Calculated properties

1. monoclinic ZrO2 in P21/c, Sn on Zr's site, net spin 1 μB at charge -1 and 0 μB at charge -2: HISS (remark: one charge is never the lowest (negative U); this method missed its lab check) (-/2-) thermodynamic transition level above the valence band edge 4.81 eV, (-/2-) thermodynamic transition level below the conduction band edge 1.33 eV
2. Si-I, defect pair of aluminum on a lattice site and nitrogen on a lattice site, spin state with total moment 0 μB for defect charge 0 and 1 μB for defect charge -1: DFT-r2SCAN (remark: this method missed its lab check) (0/-) thermodynamic transition level above the valence band edge 0.73 eV, (0/-) thermodynamic transition level below the conduction band edge 0.04 eV
3. Mg3CdTe4 in P-43m, Bi on Cd's site, an ordered alloy: G0W0 from r2SCAN + r2SCAN+rVV10 relaxation energies (remark: spin-orbit coupling matters here, and is left out; the host's gap may be too narrow; not converged with the cell's size; not checked against measurements) (+/0) thermodynamic transition level above the valence band edge 2.18 eV, (0/-) thermodynamic transition level above the valence band edge 2.58 eV
4. bixbyite In₂O₃, defect pair of a carbon dopant on an oxygen site and a molybdenum dopant on an indium site, lowest-energy structure taken separately for each charge: DD-r2SCAN (remark: its two charges lie on unlike sites or axes; not checked against measurements) (3+/+) thermodynamic transition level above the valence band edge 2.22 eV, pressure coefficient of ε(+3/+1) − E_V -20 meV/GPa, pressure dependence of the (+3/+1) level depth below E_C, d(E_C − E_T)/dP 55 meV/GPa
5. wurtzite GaN in P6₃mc, defect pair of a silicon dopant on a gallium site and a vacancy on the gallium sublattice, lowest-energy structure taken separately for each charge: DD-r2SCAN (remark: not checked against measurements) (-/2-) thermodynamic transition level above the valence band edge 2.23 eV, pressure coefficient of ε(-1/-2) − E_V 3 meV/GPa, pressure dependence of the (-1/-2) level depth below E_C, d(E_C − E_T)/dP 34 meV/GPa
6. alpha-As₂Te₃, platinum interstitial: DFT-HSE06 (remark: a lower state may be missing; spin-orbit coupling matters here, and is left out; less sure for a partly filled d or f shell; a charge may not be stable; this method missed its lab check) (3+/0) thermodynamic transition level above the valence band edge 0.23 eV, (3+/0) thermodynamic transition level below the conduction band edge 0.51 eV
7. m-HfO₂, defect pair of a titanium dopant on a hafnium site and a nitrogen interstitial, total spin moment of 0 μB in the +1 charge state and 1 μB in the 0 charge state, with a metastable structure in the 0 charge state: HISS (remark: one charge is never the lowest (negative U); this method missed its lab check) (+/0) thermodynamic transition level above the valence band edge 3.77 eV, (+/0) thermodynamic transition level below the conduction band edge 2.81 eV
8. α-quartz GeO₂ in P3₁21, lithium dopant on a germanium site: DFT-HSE06 (remark: not converged with the cell's size; the host's gap may be too narrow) (3+/2+) thermodynamic transition level above the valence band edge 1.84 eV, (3+/2+) thermodynamic transition level below the conduction band edge 3.74 eV
9. HfSiO4 in I41/amd, P on Si's site next to P on Si's site, in its lowest form at each charge: DD-r2SCAN (remark: the pair may not be bound; not checked against measurements) (0/2-) thermodynamic transition level above the valence band edge 6.95 eV, pressure coefficient of ε(0/-2) − E_V 18 meV/GPa, pressure dependence of the (0/-2) level depth below E_C, d(E_C − E_T)/dP 6 meV/GPa
10. beta-Ga₂O₃ in C2/m, defect pair of a magnesium dopant on a gallium site and a vacancy on the gallium sublattice, first Ga site 4-coordinate by O, mean 1.84 Å, second Ga site 4-coordinate by O, mean 1.84 Å, spin-only moments 1 μB (charge +1) and 2 μB (charge 0), charge 0 in a higher-lying local minimum: DFT-r2SCAN (remark: the same atoms are lower as another defect; one charge is never the lowest (negative U); the pair isn't bound at some charges; this method missed its lab check) (+/0) thermodynamic transition level above the valence band edge 0.56 eV, (+/0) thermodynamic transition level below the conduction band edge 2.47 eV
11. hexagonal La₂O₃ in P3̄m1, defect pair of a hafnium dopant on a lanthanum site and a zirconium dopant on a lanthanum site, lowest-energy structure taken separately for each charge: DD-r2SCAN (remark: not checked against measurements) (0/-) thermodynamic transition level above the valence band edge 5.46 eV, pressure coefficient of ε(0/-1) − E_V -16 meV/GPa, pressure dependence of the (0/-1) level depth below E_C, d(E_C − E_T)/dP 19 meV/GPa
12. tetragonal perovskite BaO₃Ti, gadolinium dopant on a barium site: r2SCAN with HSE06 band edges + a hydrogenic model with r2SCAN's band mass (remark: the perfect host is probably unstable at 0 K; the host's gap is unsure; this method missed its lab check; 4f levels left out) (+/0) thermodynamic transition level above the valence band edge 3.31 eV, (+/0) thermodynamic transition level below the conduction band edge 0.00 eV
13. rock salt MgO, technetium dopant on a magnesium site, spin state with total moment 1 μB for defect charge 0 and 0 μB for defect charge -1: DD-r2SCAN (0/-) thermodynamic transition level above the valence band edge 6.44 eV, (0/-) thermodynamic transition level below the conduction band edge 2.18 eV
14. B-O₅Ta₂, cobalt interstitial: r2SCAN with HSE06 band edges (remark: a lower state may be missing; less sure for a partly filled d or f shell; an unsure finite-size correction; the carriers may be the host's own; a charge may not be stable; the host's gap is unsure) (5+/4+) thermodynamic transition level above the valence band edge 0.42 eV, (5+/4+) thermodynamic transition level below the conduction band edge 4.32 eV
15. corundum (Al₂O₃), platinum dopant on an aluminum site, spin state with total moment 1 μB for defect charge -4 and 0 μB for defect charge -5: HISS (remark: it has rearranged away from the named sites; one charge is never the lowest (negative U); the same atoms are lower as another defect; an unsure charge correction; this method missed its lab check) (4-/5-) thermodynamic transition level above the valence band edge 7.39 eV, (4-/5-) thermodynamic transition level below the conduction band edge 2.05 eV
16. cubic Y2O3 in Ia-3, Bi on Y's site, on the Y site with 6 O neighbours at a mean 2.28 Å, net spin 1 μB at charge -1 and 0 μB at charge -2, in a metastable form at charge -1: DFT-HSE06 (remark: one charge is never the lowest (negative U)) (-/2-) thermodynamic transition level above the valence band edge 4.41 eV, (-/2-) thermodynamic transition level below the conduction band edge 1.25 eV
17. zinc-blende AlAs in F-43m, Si on Al's site next to a vacancy of Al, in its lowest form at each charge: DFT-r2SCAN (remark: the spin is unsure; not checked against measurements) (0/-) thermodynamic transition level above the valence band edge 0.62 eV, pressure coefficient of ε(0/-1) − E_V -10 meV/GPa, pressure dependence of the (0/-1) level depth below E_C, d(E_C − E_T)/dP -9 meV/GPa
18. ceria (CeO2) in Fm-3m, Mn on Ce's site: DFT-HSE06 (remark: less sure for a partly filled d or f shell; r2SCAN misplaces the host's 4f levels; the host's gap may be too narrow; this method missed its lab check) (2+/+) thermodynamic transition level above the valence band edge 0.85 eV, (2+/+) thermodynamic transition level below the conduction band edge 2.78 eV, (+/-) thermodynamic transition level above the valence band edge 1.31 eV, (+/-) thermodynamic transition level below the conduction band edge 2.32 eV
19. ordered ZnSe₀.₂₅S₀.₇₅ in P4̄3m, chlorine dopant on a sulfur site, alloy with ordered site occupancies: G0W0 from r2SCAN + r2SCAN relaxation energies (remark: the host's gap may be too narrow; not converged with the cell's size; not checked against measurements) (+/-) thermodynamic transition level above the valence band edge 3.19 eV
20. alpha-Si3N4 in P31c, Ce on Si's site, on the 6c site with 4 N neighbours at a mean 1.74 Å: DD-RSH-CAM (remark: less sure for a partly filled d or f shell; the carriers may be the host's own; a charge may not be stable; not checked against measurements) (2+/0) thermodynamic transition level above the valence band edge 1.48 eV, (2+/0) thermodynamic transition level below the conduction band edge 5.78 eV
21. alpha-quartz O₂Si, defect pair of a carbon dopant on an oxygen site and a magnesium dopant on a silicon site, lowest-energy structure taken separately for each charge: DFT-HSE06 (remark: depends on the cell's size; the spin is unsure; not checked against measurements) (+/0) thermodynamic transition level above the valence band edge 4.24 eV, pressure coefficient of ε(+1/0) − E_V 198 meV/GPa, pressure dependence of the (+1/0) level depth below E_C, d(E_C − E_T)/dP -93 meV/GPa
22. B-Nb₂O₅ in C2/c, platinum dopant on a niobium site: G0W0 from r2SCAN + r2SCAN relaxation energies (remark: spin-orbit coupling matters here, and is left out; less sure for a partly filled d or f shell; a charge may not be stable; a lower state may be missing; the host's gap is unsure; a doubtful quasiparticle; not converged with the cell's size; not checked against measurements) (2-/3-) thermodynamic transition level above the valence band edge 3.91 eV
23. 3C-CSi in F4̄3m, nitrogen interstitial, spin state with total moment 1 μB for defect charge 0 and 0 μB for defect charge -1: DFT-r2SCAN (remark: one charge would lose its carrier to a band; this method missed its lab check) (0/-) thermodynamic transition level above the valence band edge 1.79 eV, (0/-) thermodynamic transition level below the conduction band edge -0.07 eV
24. rhombohedral Bi₂Se₃ in R3̄m, niobium dopant on a bismuth site: r2SCAN+rVV10 with HSE06 band edges (remark: spin-orbit coupling matters here, and is left out; less sure for a partly filled d or f shell; this method missed its lab check) (2+/+) thermodynamic transition level above the valence band edge 0.67 eV, (2+/+) thermodynamic transition level below the conduction band edge 0.14 eV